DFT results

amorphous phase of In-Ga-Zn-O with 1:3:2 cation stoichiometry, Ga atom (bonded to 4 O at 1.85 to 1.90 Å), defect-free, quenched sample 4 by r²SCAN (remark: such values missed their lab check; a learned potential made the glass) -> ⁷¹Ga NMR quadrupolar coupling parameter C_Q -9.1 MHz, ηQ 0.50
the gas-phase reaction ZrCp(NMe2)3 → ZrCpH(NMe2)2 + MeN=CH2 by transition-state theory on CCSD(T)//PBE0-D3(BJ) (remark: not checked against measurements) -> base-10 logarithm of the high-pressure limiting rate constant (in s⁻¹) at 200 °C -7.8, base-10 logarithm of the high-pressure limiting rate constant (in s⁻¹) at 300 °C -4.2, base-10 logarithm of the high-pressure limiting rate constant (in s⁻¹) at 400 °C -1.7
bare NiSi(010), in the setting Pnma, whose b is the shortest axis, C atom (in CH3; bonded to 3 H, and to Si of the surface) of reacted AlMe2Cl (split into CH3AlCl (on Ni and Si) and CH3 (on Si)), coverage 0.89 per nm² by r²SCAN on r²SCAN+rVV10 geometries (remark: the thin slab distorts; the surface is metastable, as it has a lower form; other products may be lower) -> Bader atomic charge q(C) in the electronic ground state -0.69 e, Bader atomic charge q(C) in the core-hole final state, hole charge counted -1.41 e, Bader electrons gained by the adsorbate upon core-hole creation (overestimates the charge transfer) 0.40
gaseous WMe4, name: tetramethyltungsten by r²SCAN-D4//ωB97X-D3(BJ) (remark: the singlet is spin-contaminated, so the true gap is probably about twice this) -> ΔE(triplet → singlet) excluding zero-point energy 0.45 eV
the reaction CH3OH* → CH3* + OH* on Ir(111) precovered with 13.6 F per nm², 1.03 nm² cell by optB88-vdW//rev-vdW-DF2 (remark: not checked against measurements) -> reaction energy with each species adsorbed separately 0.63 eV
W_Se–V_Se complex with the vacancy across the layer in free-standing monolayer 2H-WSe2 by r²SCAN+rVV10 -> q at EF = E_VBM + Eg/2 0.00 e
InGaZnO4 in the amorphous phase, O vacancy (charge +1; the missing O was bonded to 1 In, 1 Ga and 1 Zn; nearest metals Zn at 1.9 Å, Ga at 2.0 Å, In at 2.6 Å, Ga at 2.6 Å and In at 2.9 Å) by HSE06 (remark: not checked against measurements; a learned potential made the glass; it may ionize in a larger cell) -> energy of charge state q minus the mean energy of states q−1 and q+1 (q is never stable when positive) 0.54 eV
BHBr on Mo(321) by rev-vdW-DF2 (remark: some starts fell apart, so it may be short-lived) -> net atoms-in-molecules (AIM) charge of the adsorbate -0.82 e, work function change upon adsorption at one adsorbate per 1.11 nm² -0.07 eV, highest adsorbate normal-mode frequency (harmonic approximation) 2065 1/cm
Ga9Rh2 (P21/c), r2SCAN structure, axes b < a < c by HSE06 + Boltzmann transport with a constant relaxation time (remark: the same calculation in r2SCAN missed its lab check on Hall coefficients for a constant mean free path) -> ordinary Hall effect (OHE) coefficient averaged over orientations at 295 K (weak field, negative for electrons) 2.31 ×10⁻¹⁰ m³/C
alpha-La, r2SCAN structure by LAK (remark: the structure isn't fully relaxed; the lattice has imaginary phonons at 295 K in one or more functionals) -> product of bulk resistivity and electron mean free path for current along a, with constant mean free path 13.8 ×10⁻¹⁶ Ω m², ρ₀λ product along c (constant mean free path approximation) 11.4 ×10⁻¹⁶ Ω m², ρλ product (constant mean free path, from the direction-averaged conductivity) 12.9 ×10⁻¹⁶ Ω m²
surface reaction cyclo[CCCHCHCHCH](a) → CCHCHCHCHC(a) on the Rh(111) facet by RPBE//rev-vdW-DF2 (remark: the barrier may be too low, as DFT didn't follow the whole path) -> energy barrier for the surface reaction from the adsorbed initial state 0.80 eV
AlCl3···SiF2 reactant complex on the gas-phase insertion pathway to Al(SiClF2)Cl2, singlet by ωB97X-D3(BJ) -> S − ΣS(free reactants) at 298 K, 1 bar -152.1 J/(mol K), Al–F distance for the extra bond between the two reactants 1.82 Å, order of the additional aluminum-fluorine bond between the two reacting species from Mayer analysis 0.60, q_Hirshfeld (first reactant fragment) -0.04 e
an As dangling bond (backed by two Ga) with added H near the interface of Al2O3 on As-terminated GaAs(001), 0.7 Å into the GaAs from interface 1, the upper As-terminated (001) face of GaAs against Al2O3 by r²SCAN (remark: one site in one model; this method missed its lab check) -> As-H bond length, charge state 0 1.554 Å, harmonic-approximation As-H stretch wavenumber ν̃ at q = 0 1937 1/cm, anharmonic As-H stretch vibration wavenumber, q = 0 1843 1/cm, harmonic As-D bond-stretching wavenumber, charge state q = 0 1380 1/cm, anharmonic As-D stretching frequency, charge state 0 1332 1/cm
gaseous SnFBr2, name: dibromofluorotin by B2GP-PLYP-D3(BJ)//ωB97X-D3(BJ) (remark: not checked against measurements) -> vertical ionisation energy (VIE) 9.51 eV, adiabatic ionization energy 8.67 eV, electron affinity (vertical) 3.36 eV, adiabatic electron affinity EA_ad 4.07 eV, VDE (anion) 4.45 eV
NH2 overlayer on C54 TiSi2(131) (mixed Si/Ti termination, a < b < c), 1.11 nm² cell by rev-vdW-DF2 -> φ (coverage 7.2 nm⁻²) 2.54 eV, adsorbate Bader charge, averaged over the adlayer, at 7.2 adsorbates/nm² -0.72 e, φ (coverage 9.0 nm⁻²) 2.71 eV, adsorbate Bader charge, averaged over the adlayer, at 9.0 adsorbates/nm² -0.71 e, φ (coverage 10.9 nm⁻²) 2.62 eV, adsorbate Bader charge, averaged over the adlayer, at 10.9 adsorbates/nm² -0.72 e
bare Ru(0001), reaction Ru(tmm)(CO)3 → C7H5O3Ru* + H* (by C-H scission; Ru(tmm)(CO)3 = tricarbonyl(trimethylenemethane)ruthenium) at a full inhibitor layer of pentanenitrile (bound by BuCN → C5H8N* + ½ H2; 2.5 per nm²), less one molecule per cell,, 1.57 nm² cell by r²SCAN+rVV10 (remark: not checked against measurements) -> ΔE‡ relative to the separated reactants -2.87 eV, transition-state energy relative to the adsorbed state 0.48 eV, shift of the transition-state energy by the inhibitor, inhibited less uninhibited surface, each at its best site 0.77 eV, reaction energy to the adsorbed products, relative to the separated reactants -3.30 eV
gaseous PH2(NHMe), name: (methylamino)phosphine by binary-encounter-Bethe (BEB) theory on Hartree-Fock orbitals with an ωB97M-V threshold (remark: not checked against measurements) -> total ionisation cross section σ_ion for 10 eV electrons 0.139 Å², total ionisation cross section σ_ion for 12 eV electrons 0.734 Å², total ionisation cross section σ_ion for 15 eV electrons 1.71 Å², total ionisation cross section σ_ion for 20 eV electrons 3.75 Å², total ionisation cross section σ_ion for 30 eV electrons 6.71 Å², total ionisation cross section σ_ion for 50 eV electrons 9.02 Å²
SiN:H (amorphous, H content 20 at.%, model Si44N62H26), reaction Si-H + H2 → Si-H + H2 of one molecule with one Si-H bond, at one 1.48 Å bond picked for a low transition state, with the attacked Si bonded to 1 H and 3 N, and the leaving H to 1 Si by rev-vdW-DF2 on r²SCAN+rVV10 geometries (remark: the same calculation in r2SCAN+rVV10 missed its lab check on reaction energies; the glass is a bond-switching model; an exchange, so it measures only a rearrangement of the glass) -> reaction energy ΔE (from the isolated molecule and bare glass, byproduct released as gas, negative if favorable) 0.00 eV
few-layer MoS2 (5 layers, AbA BcB AbA CaC AbA stacking order), sites lettered from the bottom, anions in capitals by rev-vdW-DF2 (remark: not checked against measurements) -> lattice constant set equal to that of the freestanding monolayer 3.163 Å, per-interface interlayer cohesive energy 22.66 meV Å⁻², potential step (top vacuum minus bottom vacuum) 0.2 mV, 2D sheet polarization normal to the plane (positive toward the top) 0.002 pC/m
gas-phase DEA channel CF3CH=CF2 + e⁻ → CF3CCF2⁻ + H, parent molecule: 1,1,3,3,3-pentafluoropropene by CCSD(T)//ωB97X-D3(BJ) (remark: not checked against measurements) -> thermodynamic threshold (T = 0 K) 2.05 eV
4H-SiC, indium replacing carbon (In_{C}), 4H polytype, hexagonal (h) C site, charge -1, no free-carrier scattering, averaged over directions by PBEsol (partly with r²SCAN force constants) + T-matrix and Boltzmann transport (remark: the same calculation in r2SCAN missed its lab check on dopants that give free carriers; the defect's scattering is probably a little low; from a small supercell, whose images affect the defect strongly) -> kL (300 K, defect conc. 1e17 cm⁻³) 420 W/(m K), 300 K lattice thermal conductivity at a defect density of 1E18 cm-3 391 W/(m K), kL (300 K, defect conc. 1e19 cm⁻³) 294 W/(m K), phononic thermal conductivity at 300 K with 1 × 10²⁰ defects per cubic centimeter 131 W/(m K)
interstitial H in non-crystalline In-Ga oxide of metal ratio In:Ga = 2:1, charge +1, as a hydroxyl whose O is bonded to Ga at 1.91 Å, Ga at 1.95 Å, with the next O 1.54 Å from H by r²SCAN (remark: a learned potential made the glass; this method's wavenumbers just missed their lab check) -> ω(O-H), harmonic stretch 2719 1/cm, O–H bond length 1.016 Å, net Bader charge of H 0.64 e
gas-phase dissociative ionization e⁻ + GaMe2(NHMe) → GaMe(NHMe) + CH3⁺ + 2 e⁻ by ωB97M-V//ωB97X-D3(BJ) (remark: not checked against measurements) -> thermodynamic threshold (T = 0 K) 13.02 eV
model native oxide of Cu: Cu2O(100), bridging OH coverage 5.6 per nm², bis(cyclopentadienyl)dihydridomolybdenum adsorbed, 1.43 nm² cell by optB88-vdW//r²SCAN+rVV10 (remark: not checked against measurements) -> molecular adsorption energy (negative if bound) -1.06 eV
elementary step C2H5* + * → C2H4* + H* on Cu(111) by harmonic transition-state theory on RPBE//rev-vdW-DF2 -> lg(k_fwd/s⁻¹) at 200 °C 4.8, lg(k_fwd/s⁻¹) at 300 °C 6.2, lg(k_fwd/s⁻¹) at 400 °C 7.2, log₁₀(k_−1/s⁻¹), reverse step, per site with θ = 1 for each reacting adsorbate, T = 300 °C 7.0
Ta(NH2)F3* + HF* formation from Ta(NH2)(HF)F3* on the (10-11) plane of ε-TaN with a terminating N layer by optB88-vdW//rev-vdW-DF2 (remark: the same calculation in rev-vdW-DF2 missed its lab check; freeing the products takes more than this barrier; a reactant or product has no intact minimum) -> energy barrier for the surface reaction from the adsorbed initial state 0.12 eV
gaseous TaCl3, name: tantalum trichloride by B2GP-PLYP-D3(BJ)//ωB97X-D3(BJ) (remark: a ground state's spin is unsure) -> Eel(S = 1) − Eel(S = 0) 0.05 eV
aqueous conversion of [NbOF2(OH)3]²⁻ (octahedral, singlet) to [NbO2F2(OH)]²⁻ (trigonal bipyramidal, singlet), balanced by liquid water by r²SCAN-D4/SMD//B3LYP-D4 with no outer waters (remark: not checked against measurements) -> ΔG°(25 °C) 10.6 kJ/mol
the gas-phase reaction Ru(C2H5)Cp(CO) + Si(CH3)(OSiH3)3 → Ru(Si(OSiH3)3)(C2H5)(CH3)Cp(CO), second reactant: a molecular model of a methyl; surface modeled: a low-k organosilicate by PBE0-D3(BJ)//ωB97X-D3(BJ) (remark: not checked against measurements) -> enthalpy of reaction at 298 K 2.9 kJ/mol
antipolar orthorhombic (Pbca) HfO2 with Al on 6.25% of the cation sites and compensating vacancies on 1.56% of the O sites, with the dopants filling adjacent cation planes in turn, normal to the polar phase's b axis, stress-free, Hf30Al2O63 cell by r²SCAN+rVV10 -> mean Bader charge on Al atoms 2.59 e, mean Bader charge on Hf atoms 2.73 e, mean Bader charge on O atoms -1.38 e
wurtzite Al0.75Sc0.25N(0001) film sandwiched between two Ni(111) electrodes under short-circuit boundary conditions, 8 cation planes thick, ordered alloy with zigzag chains of the rarer cation, fcc Ni strained to fit the film, abrupt single-domain model, at the interface that the polarization points away from by r²SCAN+rVV10 (remark: not checked against measurements) -> number of contacts from film Sc to electrode Ni, normalized by interface area 11.1 per nm², minimum d(Sc–Ni) across the interface (film Sc, electrode Ni) 2.61 Å, mean contact distance between the film's scandium and the electrode's nickel atoms 2.98 Å
V_O + F near the interface of a-Al2O3 on a-SiO2, 1.2 Å into the amorphous Al2O3 from interface 1 by HSE06 (remark: one site in one model; a nearby site is lower; a lower state of another sort isn't counted; includes a wider rearrangement of the stack; a lower structure may be missing; not checked against measurements) -> passivation energy with respect to molecular F2 for EF at midgap of amorphous Al2O3 (exothermic < 0) -5.18 eV, reaction energy of passivation by HF with release of 1/2 H2, Fermi level at midgap of amorphous Al2O3 (negative = exothermic) -2.28 eV